1. Th2Co2AlC (Immm, orthorhombic): r²SCAN calculated density 9.39 g/cc, E_compound − E_competing phases 65 meV atom⁻¹, cohesive energy 5.74 eV/atom, density of states at the Fermi energy 0.59 per eV per atom
2. UO2Cl (Cmcm, orthorhombic): PBEsol calculated density 6.37 g/cc